[DFT-HSE06] BeSiSb₂ (space group I4̄2d), substitutional Ga on the Si site, site fraction 1/8 (remark: doubtful: it includes the strain energy of another functional's geometry): substitution energy E_sub = -0.08 eV
[MACE-MPA-0 (machine-learned potential)] Zr₃O (space group R3̄c), substitutional H on the O site, site fraction 1/8: substitution energy E_sub = 5.28 eV